Computed values

Calculations on the Ce(Si) defect (site 1 of 2) in GeSi5N8 [No. 82] (1 in 10) with DFT-PBEsol yield a lattice constant a of 6.616 Å, a lattice constant c of 6.699 Å, a mean distance from the doped site to its 4 nearest neighbours of 2.195 Å and a change in volume per atom of 6.003 %.

With GFN1-xTB (tight binding), we obtain for a neutral Pt-on-Se antisite (site 2 of 4) in Pt5S2Se8 [P-3m1] (45-atom cell) a density of states within about 0.4 eV of the Fermi level of 0.319 states/eV per atom.

Calculations on Sn2ZrHfS8 [No. 6] with PET-OMAD-S+D3(BJ) (machine-learned potential) yield a volume of 20.8 Å³/atom.

Calculations on the V(O)^0 defect (next to 2 Ge and 1 Sn) in SnGeO4 [No. 30] (24-atom cell) with DFT-PBE yield a mean outward shift of the defect site's first shell of neighbours of -0.025 Å and a largest shift of a host atom of 0.261 Å.